DFT results

According to LAK on r²SCAN geometries, an O atom (bonded to 1 In, 1 Ga and 1 Zn; 3.16 Å from the defect) at an O vacancy holding one H (charge -1; as H on metal; the missing O was bonded to 2 In and 1 Zn; nearest metals In at 2.1 Å, In at 2.1 Å, Zn at 2.2 Å, Zn at 2.7 Å and Zn at 3.6 Å) in low-density non-crystalline InGaZnO4 (mass density 4.75 g/cm³) (remark: such values missed their lab check; a learned potential made the glass; metals trap two of the electrons, and in HSE06 such forms are almost never as stable as charge +1) has a C_Q (e²qQ/h) of ¹⁷O of 4.86 MHz.